We ran LDA on PbMg2GeP2As2 (C2, #5) and found that its enthalpy of formation is -0.18 eV/atom.

We ran PBEsol on Cu2Ga2Ge (P-3m1) and found that its enthalpy of formation is 0.03 eV/atom.

When AlNi2Pt2Co4Si3 (Fmm2, #42) is calculated with PET-OMat-S (machine-learned potential), the enthalpy of formation is -0.34 eV/atom.

When Hg3ZnSe4 (R3m) is calculated with HSE06 (remark: doubtful: it includes the strain energy of another functional's geometry), the enthalpy of formation is -0.43 eV/atom.

We ran PBEsol on Au3Cr (Pm-3m, #221) and found that its enthalpy of formation is 0.10 eV/atom.

When Cu2Pt (Fm-3m, #225) is calculated with MACE-MPA-0 (machine-learned potential), the enthalpy of formation is 0.28 eV/atom.

When MnPt5 (Cmmm) is calculated with SCAN+rVV10 (remark: doubtful: it includes the strain energy of another functional's geometry), the enthalpy of formation is -0.38 eV/atom.

We ran PET-MAD-S 1.6 (machine-learned potential) on AgYBaS2Te (Cmcm, #63) and found that its enthalpy of formation is -1.74 eV/atom.